Compound, Symmetry, Method, Heat of formation [eV per atom]
Ti4Mn6AlGe, I4mm, r2SCAN, -0.23